Simulation summary

## layer of atomic H on the Mo(110) surface, H areal density 14.3 atoms nm⁻²
RPBE on rescaled rev-vdW-DF2 geometries results
remark: the same calculation in rev-vdW-DF2 missed its lab check on pure metals
mean adsorption energy per H atom (H taken from gaseous ½ H2, negative if exothermic): -0.57 eV

## elementary step *Si2H6 + *F → *SiH3SiH2 + *HF on the Si-terminated (011) surface of PtSi (b < a < c setting)
RPBE//rev-vdW-DF2 results
remark: not checked against measurements
reaction energy for separately adsorbed reactants and products: 0.80 eV

## Al at the coincidence interface of Cu(111) with bcc Ta(110), one solute atom per 0.78 nm², matched at 14:10 surface cells, rotated by 10.2°, Ta strained by 3.1% and -2.7%
GGA-PBEsol results
remark: the same calculation in r2SCAN missed its lab check; an idealized interface, with no sites tried inside the Ta; the conductor would break within itself first
change in Griffith work of interfacial separation per solute atom (Rice-Wang, negative if embrittling), solute on the tantalum fracture surface: 0.83 eV

## 4H-silicon carbide (P63mc), point defect Mn_Si, hexagonal Si site, spin moment 2 μB in charge state +1 and 3 μB in charge state 0
HISS results
total mass-weighted distortion ΔQ (+1/0): 0.77 amu^½ Å
largest atom displacement on changing charge state, +1/0: 0.09 Å

## a 6-atom Mn cluster on monolayer WS2, unreacted with the surface
r2SCAN+rVV10 results
remark: this method missed its lab check; the flat form isn't level
energy of the heaped or upright form less the flat-lying form: -0.93 eV

## InGaZnO4 (P2/m), N on O's site next to Sn on Ga's site, with its cations ordered, in its lowest form at each charge
HSE results
remark: not checked against measurements
minimum principal component of the elastic dipole tensor for q = 0 (positive = expansive): 8.3 eV
median of the three elastic dipole tensor eigenvalues for the defect with charge 0 (positive when the crystal tends to expand): 9.4 eV
elastic dipole tensor, max. principal value (q = 0, > 0 for expansion): 11.2 eV

## boron on the Si sublattice at the Σ11 (113)[1-10] symmetric tilt grain boundary in fluorite CoSi2, areal solute density 2.13 atoms/nm²
LAK + Landauer transport results
remark: the same calculation in r2SCAN missed its lab check on pure metals' clean boundaries; may not be converged
impurity-induced excess boundary resistance (resistance × area): -0.35 fΩ m²
RA: 1.72 fΩ m²
average electron reflection coefficient: 57.7 %
Landauer conductance divided by cross-sectional area: 0.3364 ×10¹⁵ S/m²

## the gas-phase dissociative ionization e⁻ + MoCl3(PMe3)2 → MoCl2(PMe3)2 + Cl⁺ + 2 e⁻
B2GP-PLYP-D3(BJ)//ωB97X-D3(BJ) results
remark: not checked against measurements; a ground state's spin is unsure
minimum energy thermochemically required for the reaction at 0 K: 16.59 eV

## amorphous Al2O3 with 7.2 F per nm², surface Al atom (bonded to F and 3 O; 1.6 Å below the adsorbate-free surface's top heavy atom) beside intact adsorbed HF, coverage 0.90 per nm²
PBEsol ΔSCF on r2SCAN+rVV10 geometries results
remark: its lab check passed, but had no case like this; one small patch, and a learned potential made the glass; the surface is metastable, as it has a lower form; its calibration, in a metal, may not carry over; at best metastable, as a reacted form is lower; a bond of the surface opens
E_B(Al 2p3/2) (adsorbate-free surface E_vac = 0, calibrated to one experimental line): 80.80 eV

## MoSi2 (I4/mmm), free-standing 0.59 nm thick (101) film, 6 atomic layers, both faces Si-terminated and cut 0.99 Å above the next Mo layer, with 7.4 H atoms/nm² adsorbed in an ordered layer on the top face
r²SCAN results
Fermi-level DOS normalized per conductor atom: 0.361 states/(eV atom)

## a 3-atom Cu cluster on bare Si(100), with buckled dimers (p(2×2)), lowest form found, unreacted with the surface
r2SCAN+rVV10 results
remark: this method missed its lab check
E_b/n relative to isolated adatoms (positive = attractive): 0.21 eV
ΔE per atom relative to bulk metal: 0.49 eV
energy released per atom on forming the adsorbed cluster from free gas-phase atoms (positive if exothermic): 3.65 eV

## thermal ALD, film: Mo3Si, starting surface: Mo3Si(110), Si-terminated, pulse sequence: MoO2Br2, SiHCl3, H2, doses: 10 Pa for 2 s then 100 Pa for 10 s then 100 Pa for 10 s, with 5 s purges
a mean-field microkinetic model on rev-vdW-DF2 (worse than guessing on published processes) results
remark: this model missed its lab check; some by-products' volatility is assumed; saturation is unsure, as dense layers rebuild the surface; by-products leave only because the model's crowding weakens their binding; self-limited growth, off the film's composition, with solid SiO2 favoured
net Mo deposition per ALD cycle at 300 °C: 0.71 atoms/nm²
net Si deposition per ALD cycle at 300 °C: 0.49 atoms/nm²